DFT results

Compound	Space group	Case	Theory	Remark	Result
diamond cubic Si	Fd-3m	niobium at an interstitial site (Nb_i), charge 0, spin 1/2, about C3v symmetry, nucleus: Si with 4 Si at 2.31 to 2.35 Å, 4.84 Å from the atom with the most spin	DFT-HSE06	sensitive to the k-mesh	Voronoi spin population of the atom 0.030 electrons; local s-channel spin population (PAW-sphere projection) 0.006 electrons; PAW-sphere p spin population of the atom 0.014 electrons
ordered Hf0.5Zr0.5O2	Pc	oxygen–hafnium divacancy (Vac_O–Vac_Hf), polar orthorhombic phase, Hf and Zr in alternate (001) planes, charge -3, spin 1/2, on the O site with 2 Hf and 1 Zr at a mean 2.11 Å, about C1 symmetry, nucleus: Zr with 6 O at 2.02 to 2.28 Å, with the most spin	r2SCAN on HSE06 geometries	-	Voronoi spin population of the atom 0.384 electrons
4H-SiC	-	chromium-for-silicon substitution (Cr_Si), 4H polytype, charge -2, spin 2, on the quasi-cubic site of Si, about C3v symmetry, nucleus: C with 4 Si at 1.87 to 1.92 Å, 4.8 Å from the atom with the most spin, mean of 3 alike	r2SCAN on HSE06 geometries	-	Voronoi spin population of the atom 0.004 electrons
monoclinic HfO2	-	pair made of an oxygen vacancy defect and a lanthanum-for-hafnium substitution (Vac_O–La_Hf), charge +2, spin 1/2, on the O site with 3 Hf at a mean 2.08 Å, about C1 symmetry, nucleus: Hf with 7 O at 2.03 to 2.59 Å, 2.59 Å from the atom with the most spin	DD-PBE0 on HSE06 geometries	-	Voronoi spin population of the atom -0.003 electrons
β-Si3N4	P6_3/m	chromium-for-silicon substitution (Cr_Si), charge +1, spin 1/2, about Cs symmetry, nucleus: Si with 4 N at 1.72 to 1.76 Å, 3.11 Å from the atom with the most spin, mean of 2 alike	DFT-HSE06	-	Voronoi spin population of the atom 0.003 electrons; d-projected spin magnetization within the atom's PAW sphere 0.001 electrons
alpha-quartz SiO2	P3_221	pair made of fluorine at an interstitial site and an arsenic-for-silicon substitution (F_i–As_Si), charge +1, spin 1/2, about C1 symmetry, nucleus: Si with 4 O at 1.60 to 1.65 Å, 2.57 Å from the atom with the most spin	DFT-HSE06	-	Voronoi spin population of the atom -0.005 electrons; local s-channel spin population (PAW-sphere projection) -0.002 electrons; PAW-sphere p spin population of the atom -0.004 electrons; d-projected spin magnetization within the atom's PAW sphere -0.001 electrons
zinc-blende GaAs	F-43m	vacancy of As next to a vacancy of Ga, charge +1, spin 1/2, about Cs symmetry, nucleus: Ga with 4 As at 2.44 to 2.48 Å, 2.45 Å from the atom with the most spin, mean of 2 alike	DFT-HSE06	sensitive to the k-mesh	Voronoi spin population of the atom 0.023 electrons; local s-channel spin population (PAW-sphere projection) -0.002 electrons; PAW-sphere p spin population of the atom 0.011 electrons; d-projected spin magnetization within the atom's PAW sphere 0.008 electrons
wurtzite GaN	P6_3mc	pair made of a nitrogen vacancy defect and an iron-for-gallium substitution (Vac_N–Fe_Ga), charge +2, spin 2, about Cs symmetry, nucleus: Ga with 4 N at 1.92 to 1.95 Å, 3.24 Å from the atom with the most spin	PBEsol on HSE06 geometries	-	Voronoi spin population of the atom 0.014 electrons
Si2N2O	Cmc21	B on Si's site, charge +1, spin 1, about C1 symmetry, nucleus: Si with 1 O at 1.61 Å and 3 N at 1.69 to 1.80 Å, 4.28 Å from the atom with the most spin	DD-PBE0 on HSE06 geometries	-	Voronoi spin population of the atom -0.003 electrons